Crystal  Space group  Method  Result
Ir3Mo2V  Pmmm  r2SCAN  average QTAIM charge of V 1.17 e; average QTAIM charge of Mo 0.85 e; average QTAIM charge of Ir -0.95 e
Fe3Nb2Pt  P6_3/mmc  r2SCAN  density of states at the Fermi level 1.11 per eV per atom
K2Li2P2O7  C2/c  r2SCAN  effective mass of holes at 6° to the a-axis 4.3 m_0; b-axis hole mass mh,b 5.1 m_0; hole effective mass at 6° from the normal to the ab plane 16 m_0
Br3ClRb4  Pm-3m  r²SCAN + spin-orbit coupling  valence-band spin splitting 0.00 meV; linear-in-k valence-band spin-splitting parameter 0.00 eV Å; SOC-induced conduction-band spin splitting 0.00 meV; conduction-band spin-splitting constant α 0.00 eV Å
Co6HfZn5  Cmmm  r2SCAN  maximum integrated spin magnetization within an atomic sphere 1.46 Bohr magnetons; stabilization energy of the best altermagnetic state over the best competing magnetic state -26 meV per magnetic atom
C11H13BrO3  C2  r²SCAN+rVV10  atomic volume 9.7 Å3/atom
AsPSb2  Pm  r²SCAN+rVV10  imaginary part of the interband dielectric function at 3 eV 22; imaginary part of the interband dielectric function at 5 eV 6.5
Ga3In7Sn2  P2/m  r2SCAN  Sn-site Vzz 7.47 ×10²¹ V/m²; ηQ(Sn) 0.25
Pt9RhSc2  P4/mmm  r2SCAN  DOS(EF) (with SOC) 0.95 per eV per atom; cohesive energy including spin-orbit coupling 5.67 eV/atom
C8H10FN3O5  P2_1  r²SCAN+rVV10  effective mass of electrons 7.20 m_0
C13H15BrF4N2  Cc  r²SCAN+rVV10  density of states effective mass for electrons 8.3 m_0; Nc at room temperature 6e+20 per cm³; E_CB2 − E_CB1 0.00 eV; hole effective mass mh* 21 m_0; mdh* 14 m_0; hole effective density of states (Nv) at room temperature 1.3e+21 per cm³
CrMnSc  I2_12_12_1  r2SCAN  Sc-site Vzz 1.46 ×10²¹ V/m²; ηQ(Sc) 0.75; Sc quadrupolar coupling constant CQ (absolute value) 7.77 MHz; highest Sc NQR frequency 1.57 MHz; Cr-site Vzz -1.72 ×10²¹ V/m²; ηQ(Cr) 0.89
IrO9P3  Cc  r2SCAN  Ir 5d PDOS per atom integrated over occupied states 7.0; centroid of the occupied Ir 5d PDOS (E_VBM = 0) -2.04 eV; P 3p PDOS per atom integrated over occupied states 0.9; centroid of the occupied P 3p PDOS (E_VBM = 0) -7.61 eV; O 2p PDOS per atom integrated over occupied states 4.7; centroid of the occupied O 2p PDOS (E_VBM = 0) -5.39 eV
I2InRb  R-3m  r²SCAN+rVV10 shifted to the HSE06 gap  direct absorption onset at α = 1 μm⁻¹ 3.36 eV; calculated optical absorption onset relative to Eg 0.15 eV; direct absorption onset at α = 10 μm⁻¹ 3.81 eV; direct optical absorption coefficient α at λ = 589 nm 0.00 per μm; maximum theoretical PV efficiency for a 0.5-micrometer-thick absorber (direct absorption only) 2.0 %
KCd(OCN)3  Pnma  r2SCAN  effective mass of electrons 0.79 m_0
CdPd2Yb2  P4/mbm  r2SCAN  closest Pd–Pd contact distance 2.81 angstrom; closest Yb–Pd contact distance 2.86 angstrom; closest Pd–Cd contact distance 2.95 angstrom
RhSnV6  Pm-3  r2SCAN  density of states at the Fermi level 0.89 per eV per atom
Ga3Y2Zn  Imm2  r2SCAN  reflectivity (450 nm) 48 %; reflectivity (550 nm) 46 %; reflectivity (633 nm) 47 %; reflectivity (650 nm) 49 %
Ag6HfZr  Pmm2  r2SCAN  K0 123 GPa
Al3LaPd2  P6/mmm  r2SCAN  free-carrier plasma energy without interband screening 5.57 eV; minimum unscreened ħω_p over polarizations 5.15 eV; lowest plasmon energy 14.59 eV; solar absorptance of an opaque sample 41 %; visible light transmission (VLT) through a 10 nm film 31 %; energy width ΔE of the hyperbolic window 0.00 eV
Pd5GaBi  P4/mmm  r2SCAN  Bi quadrupolar coupling constant CQ (absolute value) 274 MHz; highest Bi NQR frequency 45.6 MHz
Ta2VRu5  Pbam  r2SCAN  closest V–Ru contact distance 2.48 angstrom; closest Ta–Ru contact distance 2.60 angstrom
Ca2PtRhSn4  Amm2  r2SCAN  worst-axis ρ0λ 22.6 ×10⁻¹⁶ Ω m²
Br9Cs3KMn2  P-3m1  r²SCAN+U+rVV10  Mn 3d PDOS at EF (states/eV/Mn atom) 0.31; Br 4p PDOS at EF (states/eV/Br atom) 0.21